Calculated properties

According to optB88-vdW, Al2 Co1 Cu3 Ti2 (Pm, no. 6) (remark: doubtful: it includes the strain energy of another functional's geometry) has an E_f of -0.20 eV per atom.

According to optB88-vdW, Pt4S3Se5 (Cm) (remark: doubtful: it includes the strain energy of another functional's geometry) has an E_f of -0.39 eV per atom.